At the r²SCAN+rVV10 level, a Ga atom (bonded to 3 C, and to 3 Co of the surface) of intact adsorbed GaEt3 on bare Co(0001) (coverage 1.19 per nm²) (remark: at best metastable, as a reacted form is lower) shows a shortest Ga–C bond of 2.00 Å, a Ga-C bond length (max) of 2.05 Å, a smallest r(Ga–Co) to a substrate atom of 2.56 Å, a Ga-Co bond length to surface (max) of 2.58 Å and a Δz above the uppermost heavy atom of the adsorbate-free surface of 2.2 Å.